Calculated properties

According to transition-state theory on RPBE with r2SCAN+rVV10's prefactor, an individual Cu ad-atom on Cu(100) whose topmost layer has one in four atoms replaced by Mg (remark: not checked against measurements; the adatom is metastable, as it's lower once it enters or rearranges the surface; the added element's arrangement is assumed; the prefactor is assumed, and may be tenfold off) has a rate constant kex(25 °C) per path for exchange with a surface atom of 2.5e+08 s⁻¹, a rate constant kex(100 °C) per path for exchange with a surface atom of 2e+09 s⁻¹, a rate constant kex(250 °C) per path for exchange with a surface atom of 2.2e+10 s⁻¹ and a rate constant kex(400 °C) per path for exchange with a surface atom of 8e+10 s⁻¹.